Computed values

MVS gives sodium zinc arsenate (I-4) a computed smallest direct gap of 4.259 eV.

PBEsol gives yttrium pentaphosphide (P21/m) (+3% uniaxial strain along [100]) (remark: doubtful: the gap is so narrow that the bands may be crossed or inverted) a computed smallest direct gap of 0.629 eV.

HSE06 gives MoInO4 (P-3m1) a computed smallest direct gap of 4.728 eV.

LAK gives tristrontium aluminate (I4/mmm) (-2.4% biaxial strain in the (100) plane) a computed smallest direct gap of 3.140 eV. As measured, unstrained Sr3Al2O6 (Pa-3) has a band gap of 6.3 eV.

evGW0@PBEsol predicts that arsenic(III) fluoride (Ama2) has a computed smallest direct gap of 9.514 eV and a median energy of the optical transitions of 13.80 eV.

HSE06 gives BeCdZnSe3 (Imm2) a computed smallest direct gap of 2.426 eV.

rev-vdW-DF2 gives KCl2 (C2/m) a computed smallest direct gap of 2.475 eV.

HSE06 predicts that NaMgBiI6 (P312) has a computed smallest direct gap of 3.471 eV.

TASK gives Cu3AgTiTe4 (I222) (-1.6% biaxial strain in the (001) plane) a computed smallest direct gap of 1.404 eV.

r2SCAN gives Li4SiGeS6 (Cm) a computed smallest direct gap of 1.695 eV.

LDA gives HfSn2SSe5 (P3m1) a computed smallest direct gap of 0.817 eV.

PBEsol+D3(BJ) gives LiCd2GaS4 (I-4) (+3% biaxial strain in the (001) plane) a computed smallest direct gap of 1.649 eV.

GW (G0W0 from r²SCAN) gives SrGaBO4 (Pnma) a computed smallest direct gap of 5.921 eV.

r²SCANh predicts that MgHg7S4Se4 (P3m1) has a computed smallest direct gap of 0.202 eV.

GW (G0W0 from r²SCAN) gives GaAl4B3N8 (P3m1) a computed smallest direct gap of 2.852 eV.

HSE06 predicts that Rb2LaInO4 (P2/m) has a computed smallest direct gap of 3.602 eV and a hole mass (harmonic mean over directions) of 1.443 m_e.